DFT results

compound & symmetry & theory & remark & ΔH_mix relative to Ga2Te5 (Cmc21) and Al2Te5 (Cmc21) [meV/atom] \\
\hline
AlGaTe5 & Cmc21, no. 36 & r2SCANh & doubtful: it includes the strain energy of another functional's geometry & 0.606 \\